Calculated properties

Formula & Symmetry & Case & Functional & Lowest q = 0 optical phonon frequency ν_opt (minus sign if imaginary) [cm⁻¹] & Average electronic part of the relative permittivity & Zero-frequency electronic refractive index (directional average) \\
\hline
Ba4BrI4P & C2/m, monoclinic & +1.6% biaxial strain in the (100) plane, other dimensions held & DFT (PBEsol) & 16.65 & 4.173 & 2.043 \\